1. polar orthorhombic (Pca21) HfO2 with Y on 12.5% of the cation sites and compensating vacancies on 3.12% of the O sites, with the dopants filling adjacent cation planes in turn, normal to the polar phase's c axis, stress-free, Hf28Y4O62 cell: r²SCAN+rVV10 (remark: a more distorted form of the stress-free polar phase is lower) mean polar displacement of the anions from their fluorite sites 0.245 Å
2. trigonal Ni2Al3 (space group P-3m1, #164), potassium-on-nickel substitution (KNi), rich limits set by the pure elements or spontaneous vacancies, ignoring other compounds: PBEsol on r²SCAN geometries (remark: not checked against measurements) solution energy (Ni-rich, K from bulk K) 6.41 eV, solution energy (Al-rich, K from bulk K) 4.85 eV
3. hydroxylated α-Al2O3(0001) (15.3 bridging OH/nm²), band of the symmetric Al-O stretch of OH bonded to two Al and Ru (mixed with the Al-O stretch of O bonded to two Al and Ru; one mode per cell) at the reacting site after the step O-H* + RuCp2 → O-Ru(C5H5)* + CpH, 1.4 nm² cell: rev-vdW-DF2 (remark: such values missed their lab check in r2SCAN+rVV10; the product may have lower forms; less sure, as it couples to atoms that were held) harmonic wavenumber 630 cm-1
4. HCO(ad) on a Ru(10-15) slab preloaded with 1.8 C5H4Et groups per nm², 1.69 nm² cell: rev-vdW-DF2 (remark: this method missed its lab check on clean surfaces) formation energy (against CH4(g), H2O(g) and H2(g)) 0.81 eV
5. amorphous In-Ga oxide (In:Ga = 1:2), O atom (bonded to 3 Ga at 1.82 to 2.06 Å), defect-free, quenched sample 6: HSE06 on r²SCAN geometries (remark: such values missed their lab check; a learned potential made the glass; the sign means little, as η is near 1) quadrupole coupling C_Q of ¹⁷O -5.15 MHz
6. regular As-As bond + O, near the Al2O3/In0.5Ga0.5As(001) interface, As-terminated, 1.2 Å into the In0.5Ga0.5As from interface 1, the upper As-terminated (001) face of In0.5Ga0.5As against Al2O3: DFT-HSE06 (remark: one site in one model; the passivant doesn't stay bonded at the defect; the defect moves or rebonds away from this site) net spin moment (charge state -2) 0.00 μB, length of the O atom's shortest bond, to Al (charge state -2) 1.721 Å, intrinsic atomic orbital (IAO) charge of the O atom (charge state -2) -0.94 e
7. In-Ga-Zn oxide (amorphous, 4:2:3 metal atomic ratio), In atom (bonded to 5 O; 3.46 Å from the defect) at an O vacancy (charge 0; the missing O was bonded to 2 In and 1 Zn; nearest metals In at 1.8 Å, Zn at 2.0 Å, In at 2.1 Å, In at 3.5 Å and Ga at 3.5 Å): HSE06 on r²SCAN geometries (remark: such values missed their lab check, which had only other elements; a learned potential made the glass) quadrupole coupling C_Q of ¹¹⁵In 277 MHz
8. interstitial H near the interface of amorphous Al2O3 on ZnO(11-20), 2.3 Å into the ZnO from interface 1, bonded to 1 O at charge +1, bonded to 2 Zn at charge -1: TASK (remark: one site in one model; the same calculation in HSE06 missed its lab check) effective correlation energy U (charge 0) -3.86 eV
9. elementary step cyclo[C(CH2CH3)(O)CHCHCHCH]* + O* -> cyclo[C(CH2CH3)(O)CHCCHCH]* + OH* on the Ir(100) surface: RPBE//rev-vdW-DF2 (remark: not checked against measurements) reaction energy (each species adsorbed separately) 0.32 eV
10. hydroxylated rutile SnO2(110), with 4.7 terminal OH and 4.7 bridging OH per nm², C atom (in C2H6Ga; bonded to 3 H and Ga; one of 2 alike) of the adsorbed product of the step O-H* + GaMe3 → O-GaMe2* + CH4, coverage 0.78 per nm²: r²SCAN ΔSCF on r²SCAN+rVV10 geometries (remark: not checked against measurements; the product may have lower forms) core-level C 1s binding-energy shift (relative to C bonded to 3 H and Ga in gaseous GaMe3) -0.95 eV, initial-state part of the C 1s shift (relative to C bonded to 3 H and Ga in gaseous GaMe3) 0.11 eV, final-state (screening) part of the C 1s shift (relative to C bonded to 3 H and Ga in gaseous GaMe3) -1.06 eV
11. TS for inward diffusion of S at Si-terminated NiSi2(111), 2.0 S atoms/nm², between its most stable site up to 2.58 Å deep and that 2.58 to 5.16 Å deep: rev-vdW-DF2 (remark: a whole plane shifted sideways, so it may depend on the slab's size) largest displacement of a host atom 0.99 Å, strain energy of the host lattice 3.95 eV
12. amorphous SiO2 network averaging 1/6 OH group per Si atom (model stoichiometry Si36O75H6), reaction Si-OH + HBr → Si-Br + H2O of one molecule with one Si-OH bond, at one 1.61 Å bond picked as typical, with the attacked Si bonded to 4 O, and the leaving O to 1 H and 1 Si at an angle of 121° to the bond: transition-state theory on r²SCAN+rVV10 (remark: not checked against measurements; the glass is a bond-switching model; the highest of 2 saddles; a higher saddle may lie on the way; no tunnelling or back reaction) log10 of the prefactor in s⁻¹ (including the zero-point term, 25 °C) 10.3, log10 of the rate constant in s⁻¹ (once the molecule is beside the bond, 400 °C) 0.7, log10 of the prefactor in s⁻¹ (including the zero-point term, 400 °C) 11.2, log10 of the rate constant in s⁻¹ (once the molecule is beside the bond, 900 °C) 5.4, log10 of the prefactor in s⁻¹ (including the zero-point term, 900 °C) 11.5
13. cubic Ni (space group Fm-3m, #225), freestanding 1.84-nm-thick (110)-oriented thin film, 15 atomic layers, 300 K, current along [1-10]: r²SCAN on rescaled PBEsol geometries (remark: not checked against measurements) ballistic conductance per width 36.4 G₀/nm, ballistic conductance per cross-sectional area 1.53 ×10¹⁵ S/m², ratio to the bulk's ballistic conductance per area 0.901, ratio to the bulk's conductivity (at the same constant relaxation time) 0.885, share of the ballistic conductance in the majority spin channel 38 %
14. In-Ga-Zn oxide (amorphous, 1:4:1 metal atomic ratio), Ga atom (bonded to 4 O; 2.47 Å from the defect) at interstitial H (charge -1; as a hydroxyl; nearest metals Ga at 2.5 Å, Ga at 2.7 Å, In at 2.7 Å, In at 2.7 Å and Zn at 2.8 Å): LAK on r²SCAN geometries (remark: such values missed their lab check; a learned potential made the glass; metals trap two of the electrons, and in HSE06 such forms are almost never as stable as charge +1; includes a lasting rearrangement of the glass) quadrupole coupling C_Q of ⁷¹Ga 10.8 MHz
15. α-quartz SiO2 (space group P3221, #154), germanium-on-silicon substitution paired with a carbon-on-silicon substitution (GeSi–CSi), net spin 1 μB at charge -1 and 0 μB at charge -2: DFT-r2SCAN (remark: one charge is never the lowest (negative U); the same atoms are lower as another defect; such values missed their lab check) emission width at 0 K (hole capture at charge -2) 0.62 eV
16. zinc-blende SiC, gold-on-silicon substitution (AuSi), 3C polytype, charge +2, spin 1/2, about C3v symmetry, nucleus: C with 3 Si at 1.88 Å and 1 Au at 2.10 Å, with the most spin: DD-PBE0 on HSE06 geometries isotropic ¹³C hyperfine coupling a 32.4 MHz, axial ¹³C hyperfine coupling b (A∥ = a + 2b) 34.2 MHz, net spin on the atom (in its Voronoi cell) 0.346 electrons
17. vanadium-doped 2H-MoTe2 (P63/mmc) at a doping concentration of 1.6×10²¹ cm⁻³ (12.5% of Mo sites), bulk layered crystal, periodic array of neutral dopants, at the undoped r2SCAN+rVV10 lattice: r²SCAN on r²SCAN+rVV10 geometries (remark: the same calculation in HSE06 missed its lab check) change from spin-orbit coupling in the optical effective mass (undoped host with as many holes in rigid bands) 11 %
18. a Si dangling bond (backed by three Si) with P in place of the Si near the interface of Si2N2O on Si(001), 1.0 Å into the Si from interface 2: DFT-r2SCAN (remark: one site in one model; shallow levels aren't counted) stable charge across the gap of Si 0.00 e
19. InAlP2 (P-4m2) with C on 12.5% of the In sites (1.4×10²¹ cm⁻³), ordered alloy, periodic array of neutral dopants, at the undoped r2SCAN lattice, a competing form, site symmetry -42m: DFT-r2SCAN (remark: not checked against measurements) energy relative to the preferred form with site symmetry m 0.13 eV, mean nearest-neighbor distance of C 2.065 Å, displacement of C from the lattice site 0.00 Å, magnetic moment per dopant 0.84 μB
20. the reaction Ni(cyclo[CCHCHCHCH])* → Ni* + cyclo[CCHCHCHCH]* on Ni/Si-terminated NiSi(010) (axes b < a < c): RPBE//rev-vdW-DF2 (remark: the saddle has no imaginary mode on a rigid slab) activation barrier from the adsorbed reactant 0.58 eV
21. In-Ga-Zn oxide (amorphous, 1:3:2 metal atomic ratio), O atom (bonded to 1 In, 1 Ga and 2 Zn at 1.94 to 2.19 Å), defect-free, quenched sample 6: HSE06 on r²SCAN geometries (remark: such values missed their lab check; a learned potential made the glass) quadrupole coupling C_Q of ¹⁷O 1.77 MHz
22. hafnon (HfSiO4), silicon-on-hafnium antisite defect paired with a silicon-on-hafnium antisite defect (SiHf–SiHf), charge +2, spin 1, about C1 symmetry, nucleus: O with 1 Si at 1.70 Å and 1 Hf at 2.36 Å, with the most spin: DFT-HSE06 net p spin on the atom (in its PAW sphere) 0.705 electrons
23. hexafluoroacetylacetone (enol) adsorbed on hydroxylated β-Ga2O3(010), with 5.8 terminal OH and 5.8 bridging OH per nm², coverage 0.73 per nm², intact: ωB97M-V//r²SCAN+rVV10 (remark: not checked against measurements) adsorption energy (negative if bound) -1.28 eV
24. AlN, boron-on-aluminum substitution paired with a boron-on-aluminum substitution (BAl–BAl), charge +1, spin 1/2, about C1 symmetry, nucleus: Al with 4 N at 1.88 to 1.93 Å, 4.29 Å from the atom with the most spin: DFT-HSE06 (remark: the isotropic part lacks core polarization) isotropic ²⁷Al hyperfine coupling a 15.7 MHz, axial ²⁷Al hyperfine coupling b (A∥ = a + 2b) 2.75 MHz
25. hexagonal GaN (space group P63mc, #186), (10-10) cleavage with Li occupying interstitial sites on the fracture plane, wurtzite structure, 1.51 Li per nm² or 1 per 4 primitive cells of the plane, neutral cell, cut between atomic planes 1.84 Å apart, with Ga and N outermost on both sides, with Li on the relaxed surface after cleaving: DFT-r2SCAN (remark: may be a surface state) depth of the highest filled level below the vacuum level (of the face with Li) 3.47 eV
26. the aqueous oxidation of the Si-Ge bond of SiH-Ge at a corner of a ten-atom cage cut from silicon and capped with H, as on a (111) face, with Si elsewhere (a cluster model of SiGe) by peracetic acid, 3 further explicit waters, etchant at 1 mol/L, one-step oxidation: ωB97M-V/SMD//B3LYP-D4 (remark: this method missed its lab check; ωB97M-V's barriers for Ge and SiGe are far above those from measured etch rates) Gibbs energy barrier at 25 °C (largest rise from the reactants or any minimum reached first) 120.3 kJ/mol, log10 of the Eyring rate per bond in s⁻¹ (25 °C, 1 mol/L of etchant) -8.3, log10 of the second-order Eyring rate constant per bond in L mol⁻¹ s⁻¹ (25 °C, dilute limit) -8.3
27. the aqueous equilibrium [Ni(CH2N5)2(H2O)4] ⇌ [Ni(CH2N5)2(OH)(H2O)3]⁻ + H⁺, ligand, in any protonation state: 5-aminotetrazolate: PBE0-D3(BJ)/SMD//B3LYP-D4 with no outer waters and a literature proton hydration energy (remark: the same calculation in ωB97M-V/SMD missed its lab check; the method's mean absolute error on like measurements is 4.1 log units; a species may have a lower form) pKa at 25 °C 15.2
28. cubic SrTiO3 (Pm-3m) with W on 12.5% of the Ti sites (2.1×10²¹ cm⁻³), periodic array of neutral dopants, at the undoped r2SCAN lattice, no spin-orbit coupling: DFT-r2SCAN (remark: not checked against measurements; the Fermi level is uncertain) Fermi level above the conduction band edge 0.472 eV
29. aqueous cleavage of the Si-O bond of SiF-O at a corner of the prism Si6O9, on the edge between its two triangles, whose other corners bear H (a cluster model of SiO2) by water (helped by H3PO4), 3 further explicit waters, etchant at 1 mol/L, associative path: B3LYP-D4/C-PCM (remark: this method missed its lab check) Gibbs energy rise at 25 °C (between the two points that set ωB97M-V's barrier) 52.6 kJ/mol
30. Ti on W's site in amorphous W4N, mean over sites: PBEsol on r²SCAN geometries (remark: not checked against measurements; a learned potential made the glass; only 2 sites gave a value; sites were chosen for an easy hop of the host's atom) binding energy to a neighbouring W vacancy (positive if they attract) 0.09 eV
31. Sr-doped tetragonal (P42/nmc) Hf0.5Zr0.5O2 with Sr on 6.25% of cation sites and compensating vacancies on 3.12% of O sites, clamped to the polar phase's (001) plane at +2% biaxial strain, in its own lowest orientation, one quasi-random Hf15Zr15Sr2O62 cell: DFT-PBEsol (remark: not checked against measurements; the tetragonal cell is distorted, and is tetragonal only on average) mean optical permittivity 5.15
32. the reaction CH2CHCH2* → CH2CHCH* + H* on Si-terminated MnP-type RhSi(011) (axes b < a < c) precovered with 6.3 Cl per nm², 1.58 nm² cell: harmonic transition-state theory on RPBE//rev-vdW-DF2 (remark: the barrier may be too low, as DFT didn't follow the whole path) log10 of the forward rate constant in s⁻¹ (200 °C) 2.4, log10 of the forward rate constant in s⁻¹ (300 °C) 4.3, log10 of the forward rate constant in s⁻¹ (400 °C) 5.7, log10 of the backward rate constant in s⁻¹ (300 °C, per site at unit coverages) 3.5